Relaxed structures from a DFT study of an O dangling bond (backed by two Al) near the interface of amorphous Al2O3 on monolayer MoS2

They can include metastable forms and reference structures, such as a clean host or a free molecule. Learned potentials proposed many of the starting structures, and made any amorphous part.

A reaction's end (Al60H10Mo16O94S32), relaxed in r2SCAN+rVV10:
212
Lattice="12.6898 0 0 0 10.9897 0 0 0 19.6064" pbc="T T T"
S 3.575 1.644 1.504
S 6.74 1.644 1.503
S 9.911 1.642 1.508
S 1.975 4.383 1.529
S 5.152 4.386 1.504
S 8.323 4.389 1.499
S 11.507 4.388 1.497
S 0.403 7.135 1.479
S 3.581 7.127 1.497
S 6.739 7.134 1.508
S 9.903 7.145 1.495
S 2.004 9.876 1.511
S 5.161 9.881 1.505
S 8.324 9.883 1.503
S 11.472 9.884 1.512
S 0.373 1.656 1.575
Mo 11.502 6.229 3.038
Mo 0.384 8.963 3.041
Mo 1.99 0.729 3.062
Mo 5.157 0.725 3.062
Mo 8.322 0.724 3.061
Mo 11.488 0.717 3.078
Mo 0.391 3.493 3.097
Mo 3.571 3.471 3.071
Mo 6.741 3.474 3.065
Mo 9.915 3.485 3.058
Mo 1.987 6.225 3.053
Mo 5.156 6.212 3.066
Mo 8.328 6.218 3.057
Mo 3.585 8.953 3.06
Mo 6.746 8.968 3.065
Mo 9.907 8.97 3.069
S 0.396 1.641 4.636
S 3.574 1.633 4.617
S 6.74 1.642 4.624
S 9.905 1.653 4.613
S 1.99 4.409 4.634
S 5.157 4.382 4.629
S 8.33 4.39 4.623
S 11.487 4.428 4.606
S 0.395 7.139 4.604
S 3.571 7.128 4.623
S 6.745 7.134 4.622
S 9.92 7.135 4.61
S 1.975 9.86 4.575
S 5.158 9.883 4.623
S 8.325 9.886 4.63
S 11.502 9.873 4.624
H 1.937 10.622 6.57
H 8.242 7.151 6.777
H 9.023 1.788 6.992
H 3.2 2.318 7.29
O 2.229 2.624 7.338
O 11.42 3.483 7.287
O 2.271 10.895 7.438
O 10.539 9.141 7.631
O 11.632 6.567 7.665
O 8.472 6.959 7.698
O 12.342 0.628 7.807
O 9.444 1.603 7.837
O 4.706 2.035 7.757
O 0.744 8.888 7.833
O 6.605 4.579 7.966
O 1.066 5.337 8.03
Al 11.23 2.007 8.127
O 3.836 4.785 8.082
Al 12.001 4.878 8.085
Al 1.33 1.303 8.214
Al 10.213 7.546 8.161
Al 11.989 9.862 8.198
Al 0.764 7.136 8.274
O 2.718 7.567 8.296
Al 5.232 3.606 8.377
H 8.931 4.285 8.448
O 4.535 9.888 8.421
Al 2.187 4.049 8.452
Al 2.514 9.37 8.451
Al 7.106 6.084 8.585
O 5.599 7.14 8.563
Al 5.151 0.608 8.673
Al 3.948 6.409 8.746
H 9.366 4.557 8.992
O 6.826 1.064 9.094
O 0.498 2.752 9.203
Al 8.543 1.387 9.381
Al 5.519 8.726 9.361
O 2.358 1.096 9.649
O 11.59 4.819 9.829
O 10.851 1.923 9.889
O 10.097 7.202 9.868
O 0.236 7.306 9.981
O 12.011 9.893 9.984
O 2.629 3.758 10.139
O 9.358 0.025 10.154
O 5.258 3.392 10.175
O 6.885 9.341 10.233
O 2.157 9.645 10.22
O 7.578 6.199 10.294
O 4.858 0.546 10.487
O 3.702 6.157 10.508
Al 1.625 2.383 10.636
O 8.011 2.55 10.627
Al 11.791 3.253 10.641
Al 11.531 6.392 10.726
Al 11.201 0.277 10.79
Al 6.196 1.921 10.844
Al 3.129 0.135 10.936
O 4.648 8.562 10.885
Al 0.574 8.844 10.887
Al 3.994 4.448 11.096
Al 8.23 10.09 11.081
Al 8.931 7.136 11.293
O 0.127 0.922 11.373
Al 3.421 7.547 11.627
Al 5.633 9.938 11.745
O 0.497 3.239 11.821
Al 6.832 5.608 11.77
O 9.17 8.821 11.828
O 7.058 0.165 11.993
Al 8.84 3.115 12.046
O 10.56 3.519 11.998
O 2.607 1.661 12.126
O 10.236 6.212 12.071
O 1.761 7.928 12.123
O 12.57 5.7 12.232
O 5.314 4.962 12.28
O 12.051 8.419 12.3
O 3.913 10.347 12.413
O 10.629 10.828 12.486
O 5.865 2.275 12.613
O 2.872 4.379 12.626
O 7.707 4.31 12.661
O 7.742 6.791 12.723
Al 0.746 1.537 12.894
Al 10.55 9.111 13.009
Al 1.003 4.43 13.077
Al 10.947 4.927 13.067
Al 0.459 7.169 13.117
O 8.821 1.803 13.194
O 6.211 9.011 13.183
O 4.01 7.124 13.31
Al 7.083 1.241 13.609
Al 3.208 2.701 13.605
Al 10.319 1.049 13.698
Al 6.086 3.813 13.677
O 1.413 0.027 13.777
Al 3.15 10.817 13.867
Al 3.386 5.589 14.008
O 12.003 1.546 14.074
O 1.478 2.853 14.123
Al 8.116 5.725 14.087
O 1.556 5.876 14.134
Al 4.916 8.383 14.164
O 12.183 4.344 14.289
O 9.643 4.793 14.29
O 4.337 3.881 14.475
O 9.471 8.65 14.456
O 3.743 1.289 14.652
O 12.096 7.154 14.652
O 6.877 2.613 14.811
O 6.562 5.25 14.792
Al 7.496 9.135 14.751
O 6.954 10.899 14.796
O 3.661 9.485 14.926
O 11.719 9.754 14.906
Al 0.261 10.956 15.091
O 9.781 0.433 15.208
Al 12.6 2.833 15.372
O 6.035 8.236 15.497
Al 0.067 5.645 15.646
O 8.475 6.57 15.7
Al 10.14 7.13 15.745
O 3.649 5.868 15.806
Al 9.921 4.346 16.018
Al 12.547 8.38 15.979
Al 10.043 9.8 16.017
O 0.516 1.298 16.248
O 10.814 2.819 16.217
Al 4.431 4.332 16.242
O 1.152 9.638 16.214
Al 4.093 1.435 16.403
O 11.019 5.672 16.383
O 8.258 9.619 16.423
O 0.687 4.119 16.464
Al 2.891 9.524 16.509
Al 7.08 0.018 16.639
Al 7.034 2.752 16.578
Al 7.108 5.511 16.58
O 0.977 7.008 16.606
Al 9.862 1.399 16.674
O 3.365 3.011 16.812
O 8.35 4.131 16.766
O 10.905 8.348 16.763
O 5.748 1.315 16.877
O 5.92 4.089 17.041
O 8.172 1.44 17.137
Al 2.647 6.616 17.107
O 3.025 0.198 17.201
Al 5.586 8.075 17.19
O 3.651 8.139 17.323
O 10.587 0.002 17.473
Al 1.976 3.819 17.608
Al 1.37 0.776 17.672
O 6.343 6.647 17.672
O 5.962 9.787 17.688
H 11.355 10.869 18.061
O 2.629 5.287 18.2
H 5.443 10.229 18.369
O 1.528 2.355 18.546
O 0.36 10.832 18.712
H 0.523 9.916 18.94
H 1.011 2.359 19.374

A reaction's end (Al60H10Mo16O94S32), relaxed in HSE06+D3(BJ):
212
Lattice="12.6898 0 0 0 10.9897 0 0 0 19.6064" pbc="T T T"
S 3.414 1.684 1.488
S 6.586 1.678 1.466
S 9.765 1.68 1.486
S 1.817 4.428 1.524
S 4.994 4.425 1.483
S 8.174 4.426 1.47
S 11.36 4.428 1.491
S 0.25 7.175 1.486
S 3.419 7.164 1.493
S 6.58 7.172 1.481
S 9.764 7.184 1.479
S 1.85 9.909 1.523
S 5.001 9.906 1.48
S 8.177 9.917 1.478
S 11.332 9.924 1.502
S 0.226 1.702 1.554
Mo 1.836 0.771 3.036
Mo 4.999 0.756 3.005
Mo 8.169 0.761 3.01
Mo 11.338 0.76 3.043
Mo 3.418 3.509 3.036
Mo 6.586 3.509 3.013
Mo 9.761 3.52 3.018
Mo 5.003 6.25 3.028
Mo 1.833 6.263 3.037
Mo 8.173 6.26 3.005
Mo 11.349 6.263 3.018
Mo 0.23 9.001 3.029
Mo 3.433 8.988 3.036
Mo 6.593 9.004 3.02
Mo 9.757 9.01 3.031
Mo 0.237 3.529 3.071
S 6.572 1.664 4.53
S 8.173 4.439 4.542
S 1.826 9.908 4.541
S 0.241 1.679 4.587
S 3.433 1.67 4.557
S 9.745 1.687 4.555
S 1.84 4.439 4.588
S 5.011 4.417 4.568
S 11.326 4.454 4.566
S 0.239 7.175 4.567
S 3.425 7.163 4.578
S 6.596 7.171 4.558
S 9.756 7.173 4.552
S 5.013 9.924 4.561
S 8.17 9.927 4.563
S 11.341 9.918 4.575
H 7.594 2.465 6.641
H 2.012 10.583 6.59
H 8.428 6.939 6.802
H 7.637 3.125 6.993
H 9.226 2.013 7.166
H 3.298 2.333 7.319
O 2.331 2.622 7.361
O 11.447 3.518 7.362
O 2.363 10.865 7.444
O 11.71 6.583 7.723
O 10.627 9.142 7.689
O 4.802 2.039 7.808
O 8.58 6.891 7.752
O 12.453 0.628 7.861
O 9.618 1.612 7.945
O 0.821 8.885 7.888
O 6.662 4.599 8.075
Al 12.064 4.898 8.143
O 1.13 5.338 8.089
Al 1.448 1.285 8.219
O 3.892 4.779 8.151
Al 10.299 7.557 8.227
Al 12.072 9.87 8.249
Al 11.412 2.051 8.252
Al 0.835 7.137 8.331
O 2.791 7.566 8.343
Al 5.286 3.61 8.45
Al 2.233 4.028 8.505
Al 2.583 9.363 8.494
O 4.623 9.899 8.462
O 5.665 7.148 8.622
Al 5.234 0.614 8.725
Al 7.173 6.106 8.658
Al 4.012 6.407 8.802
O 6.908 1.065 9.16
O 0.578 2.749 9.178
Al 8.63 1.391 9.426
Al 5.584 8.737 9.409
O 2.442 1.09 9.671
O 11.631 4.845 9.879
O 10.162 7.232 9.931
O 10.996 1.934 10.01
O 0.302 7.311 10.03
O 12.098 9.901 10.033
O 9.445 0.046 10.211
O 5.307 3.374 10.232
O 2.669 3.735 10.19
O 6.954 9.35 10.279
O 2.234 9.645 10.258
O 7.656 6.215 10.354
O 4.934 0.537 10.533
O 8.099 2.578 10.649
O 3.757 6.152 10.556
Al 1.648 2.344 10.661
Al 11.813 3.325 10.743
Al 11.32 0.289 10.845
Al 11.588 6.423 10.78
Al 6.282 1.919 10.882
O 4.716 8.564 10.926
Al 0.651 8.847 10.927
Al 3.198 0.138 10.97
Al 4.042 4.436 11.131
Al 8.305 10.108 11.116
O 0.283 0.901 11.399
Al 8.997 7.162 11.357
Al 3.486 7.552 11.66
Al 6.894 5.625 11.819
Al 5.701 9.96 11.766
O 0.543 3.237 11.851
O 9.236 8.848 11.885
O 7.129 0.184 12.017
Al 8.895 3.133 12.087
O 10.6 3.569 12.064
O 10.307 6.255 12.133
O 2.681 1.666 12.165
O 1.828 7.929 12.153
O 5.376 4.966 12.307
O 12.627 5.697 12.263
O 12.125 8.418 12.331
O 3.977 10.35 12.443
O 10.735 10.838 12.519
O 5.955 2.284 12.639
O 7.768 4.327 12.701
O 2.93 4.379 12.659
O 7.801 6.804 12.772
Al 0.829 1.541 12.933
Al 1.06 4.431 13.107
Al 11.006 4.969 13.121
Al 0.528 7.164 13.14
Al 10.638 9.124 13.061
O 8.895 1.81 13.215
O 6.274 9.034 13.203
O 4.072 7.136 13.341
Al 7.157 1.256 13.631
Al 3.262 2.713 13.63
Al 10.389 1.056 13.718
Al 6.149 3.817 13.7
O 1.478 0.04 13.811
Al 3.212 10.842 13.884
Al 3.447 5.594 14.024
O 12.065 1.561 14.084
O 1.534 2.863 14.146
Al 8.169 5.732 14.128
O 1.619 5.881 14.144
Al 4.969 8.414 14.171
O 12.241 4.354 14.319
O 9.7 4.821 14.33
O 4.4 3.882 14.492
O 9.53 8.646 14.487
O 3.8 1.306 14.675
O 12.155 7.148 14.667
O 6.945 2.622 14.831
O 6.617 5.25 14.82
Al 7.544 9.152 14.76
O 7.013 10.914 14.808
O 3.722 9.511 14.941
O 11.771 9.749 14.898
Al 0.317 10.946 15.106
O 9.842 0.432 15.215
Al 12.646 2.837 15.388
O 6.085 8.252 15.501
Al 0.114 5.647 15.67
O 8.525 6.57 15.737
O 3.698 5.857 15.82
Al 10.184 7.135 15.765
Al 9.971 4.356 16.048
Al 12.597 8.375 15.987
Al 10.088 9.799 16.027
O 10.856 2.822 16.23
O 1.203 9.627 16.194
O 0.553 1.296 16.256
Al 4.49 4.331 16.253
Al 4.144 1.44 16.422
O 11.07 5.681 16.409
O 8.304 9.63 16.428
O 0.734 4.119 16.481
Al 2.933 9.532 16.509
Al 7.129 0.026 16.644
Al 7.089 2.757 16.592
Al 7.157 5.51 16.602
O 1.026 7.004 16.616
Al 9.91 1.396 16.68
O 3.422 3.017 16.832
O 8.401 4.136 16.793
O 10.96 8.354 16.769
O 5.798 1.317 16.889
O 8.223 1.442 17.143
O 5.973 4.087 17.059
Al 2.696 6.617 17.109
O 3.059 0.206 17.208
Al 5.631 8.08 17.186
O 3.694 8.144 17.314
O 10.622 10.987 17.48
Al 2.031 3.83 17.615
Al 1.411 0.796 17.678
O 6.375 6.651 17.672
O 6.013 9.783 17.697
H 11.406 10.858 18.044
O 2.674 5.296 18.207
H 5.519 10.207 18.401
O 1.571 2.371 18.556
O 0.361 10.842 18.654
H 0.625 10.071 19.15
H 0.996 2.39 19.337

A reaction's end (Al60H10Mo16O94S32), relaxed in HSE06+D3(BJ):
212
Lattice="12.6898 0 0 0 10.9897 0 0 0 19.6064" pbc="T T T"
S 0.448 7.198 1.541
S 0.421 1.722 1.617
S 3.62 1.71 1.557
S 6.785 1.708 1.556
S 9.958 1.706 1.561
S 2.021 4.448 1.58
S 5.198 4.45 1.559
S 8.37 4.453 1.554
S 11.553 4.453 1.553
S 3.624 7.189 1.554
S 6.784 7.196 1.562
S 9.95 7.207 1.552
S 2.044 9.94 1.568
S 5.206 9.944 1.558
S 8.37 9.945 1.557
S 11.517 9.945 1.569
Mo 2.035 0.796 3.095
Mo 5.201 0.789 3.095
Mo 8.368 0.788 3.093
Mo 11.536 0.781 3.108
Mo 3.616 3.535 3.104
Mo 6.787 3.538 3.099
Mo 9.962 3.548 3.093
Mo 0.436 3.555 3.128
Mo 2.032 6.288 3.093
Mo 5.2 6.276 3.102
Mo 8.373 6.281 3.093
Mo 11.547 6.291 3.078
Mo 0.428 9.026 3.083
Mo 3.629 9.017 3.094
Mo 6.79 9.032 3.099
Mo 9.951 9.033 3.105
S 0.44 1.704 4.644
S 3.619 1.698 4.628
S 6.785 1.705 4.636
S 9.954 1.715 4.621
S 5.202 4.446 4.641
S 2.034 4.468 4.647
S 8.376 4.452 4.637
S 11.534 4.489 4.625
S 0.439 7.201 4.624
S 3.616 7.193 4.639
S 6.79 7.198 4.635
S 9.964 7.196 4.626
S 2.022 9.93 4.591
S 5.203 9.947 4.635
S 11.545 9.938 4.639
S 8.369 9.95 4.642
H 1.942 10.631 6.607
H 8.257 7.134 6.796
H 8.887 1.543 6.93
H 3.194 2.272 7.334
O 11.441 3.43 7.264
O 2.234 2.59 7.371
O 2.217 10.877 7.498
O 11.641 6.477 7.706
O 8.484 6.931 7.71
O 10.558 9.074 7.678
O 12.299 0.602 7.813
O 9.361 1.52 7.759
O 4.718 2.031 7.78
O 0.722 8.841 7.871
Al 11.124 1.949 8.034
O 6.614 4.581 7.966
O 1.077 5.297 8.045
O 3.87 4.796 8.051
Al 12.025 4.776 8.145
Al 10.235 7.475 8.184
Al 11.985 9.834 8.236
Al 1.274 1.303 8.258
Al 0.732 7.084 8.294
O 2.712 7.55 8.315
Al 5.255 3.602 8.385
Al 2.247 4.056 8.412
H 8.914 4.249 8.407
O 4.548 9.899 8.409
Al 2.464 9.341 8.477
Al 7.109 6.078 8.596
O 5.604 7.141 8.566
Al 5.178 0.604 8.684
Al 3.959 6.409 8.748
H 9.377 4.458 8.953
O 6.843 1.075 9.123
O 0.494 2.725 9.236
Al 8.591 1.398 9.398
Al 5.493 8.726 9.354
O 2.292 1.083 9.697
O 10.689 1.9 9.772
O 11.592 4.685 9.871
O 10.106 7.118 9.879
O 0.203 7.253 9.996
O 12.025 9.911 10.027
O 2.696 3.781 10.094
O 5.289 3.403 10.18
O 6.846 9.335 10.239
O 2.122 9.632 10.237
O 9.316 10.957 10.152
O 7.572 6.182 10.302
O 4.844 0.548 10.481
O 3.726 6.152 10.507
Al 1.693 2.469 10.626
O 8.025 2.539 10.643
Al 11.818 3.033 10.662
Al 11.523 6.268 10.72
Al 11.073 0.239 10.772
Al 6.222 1.914 10.836
Al 3.121 0.123 10.925
O 4.606 8.573 10.866
Al 0.545 8.786 10.897
Al 4.033 4.455 11.097
Al 8.195 10.046 11.095
Al 8.945 7.082 11.296
O 12.496 1.167 11.369
Al 3.405 7.538 11.615
Al 5.61 9.942 11.721
O 0.57 3.285 11.809
Al 6.844 5.588 11.778
O 9.163 8.773 11.806
O 7.043 0.151 11.984
O 10.586 3.413 12.024
O 2.568 1.653 12.109
Al 8.851 3.09 12.062
O 10.223 6.121 12.061
O 1.742 7.889 12.107
O 12.556 5.678 12.243
O 5.324 4.96 12.291
O 12.045 8.409 12.318
O 3.895 10.35 12.397
O 10.568 10.787 12.486
O 5.867 2.263 12.595
O 2.888 4.365 12.613
O 7.71 4.286 12.657
O 7.757 6.759 12.729
Al 0.689 1.592 12.856
Al 10.53 9.083 13.006
Al 1.011 4.437 13.085
Al 10.954 4.854 13.053
Al 0.439 7.145 13.11
O 6.198 9.002 13.144
O 8.803 1.775 13.196
O 3.999 7.122 13.291
Al 7.072 1.224 13.589
Al 3.182 2.693 13.594
O 1.354 0.033 13.68
Al 10.306 1.031 13.683
Al 6.083 3.788 13.665
Al 3.094 10.818 13.827
Al 3.394 5.578 13.984
O 11.983 1.535 14.076
O 1.463 2.85 14.115
Al 8.128 5.673 14.073
O 1.562 5.871 14.115
Al 4.898 8.397 14.124
O 12.186 4.327 14.291
O 9.646 4.729 14.274
O 9.451 8.626 14.438
O 4.333 3.854 14.456
O 3.698 1.274 14.626
O 12.08 7.132 14.644
Al 7.482 9.123 14.72
O 6.86 2.586 14.794
O 6.567 5.216 14.777
O 6.939 10.879 14.767
O 3.638 9.491 14.877
O 11.695 9.742 14.883
Al 0.238 10.95 15.034
O 9.771 0.417 15.193
Al 12.586 2.817 15.37
O 6.017 8.229 15.451
Al 0.048 5.628 15.642
O 8.491 6.518 15.675
Al 10.141 7.106 15.719
O 3.646 5.839 15.778
Al 12.534 8.372 15.95
Al 9.911 4.323 16.006
Al 10.026 9.78 15.988
O 1.15 9.618 16.116
O 0.513 1.273 16.216
O 10.804 2.797 16.221
Al 4.43 4.309 16.214
Al 4.078 1.414 16.369
O 11.008 5.649 16.37
O 8.24 9.601 16.388
O 0.675 4.101 16.456
Al 2.873 9.509 16.457
Al 7.022 2.728 16.553
Al 7.104 5.48 16.552
O 0.964 6.993 16.581
Al 7.066 10.988 16.602
Al 9.847 1.375 16.658
O 10.893 8.331 16.732
O 5.73 1.287 16.843
O 3.362 2.993 16.786
O 8.339 4.1 16.75
O 5.913 4.064 17.021
O 8.154 1.414 17.112
Al 2.635 6.596 17.065
Al 5.575 8.054 17.139
O 3.01 0.175 17.166
O 3.637 8.123 17.265
O 10.56 10.964 17.458
Al 1.366 0.769 17.64
Al 1.978 3.806 17.58
O 6.333 6.632 17.619
O 5.955 9.756 17.657
H 11.335 10.825 18.026
O 2.622 5.276 18.164
H 5.443 10.191 18.342
O 1.542 2.342 18.524
O 0.349 10.804 18.639
H 0.633 10.069 19.176
H 1.027 2.345 19.346
